Computed values

vdW-DF3-opt2 predicts that a (10-10) film of La6In2Sb (about 8 Å thick (on the ordered crystal's own axes), with Al for the outermost In) has an electronic DOS in a window of about ±0.2 eV centered on the Fermi energy of 1.581 states/eV per atom.

PET-OMAD-S+D3(BJ) (machine-learned potential) gives PtZrSSe3 (Pm, monoclinic) a heat of formation of -0.84 eV per atom.

MS-PBEl predicts that the (100) surface of magnesium sulfate (I-4, tetragonal) (film thickness 13.1 Å) has a calculated energy band gap of 5.59 eV.

HSEsol gives the (001) surface of PdSc (Cmcm, orthorhombic) (film thickness 8.9 Å) (remark: doubtful: it includes the strain energy of another functional's geometry) a surface energy of 1.59 J/m2.

r2SCAN gives Pt substituting for Ni (site 2 of 3) in MnFe5Ni6 (P4/mmm) (16.7% Pt) an electronic DOS in a window of about ±0.4 eV centered on the Fermi energy of 0.611 states/eV per atom, a spin polarization near EF of -49.09 %, a total magnetization of the cell of 21.4 μB and a largest on-site spin moment of 3.549 μB.

PBEsol predicts that the (100) surface of Al2Ag2Sr (I4/mmm, tetragonal) (film thickness 6.5 Å) has an electronic DOS in a window of about ±0.2 eV centered on the Fermi energy of 0.474 states/eV per atom.

r2SCAN gives Al4RuFeTi2 (P-4m2, tetragonal) a mixing energy relative to TiRuAl2 and TiFeAl2 in the F-43m structure of 2.876 meV/atom.

HSE06 gives neutral Va(Ge) in SrGeN2 (I-42d, tetragonal) (32-site supercell) (remark: doubtful) a calculated widest band gap in the vicinity of the Fermi level of 1.459 eV.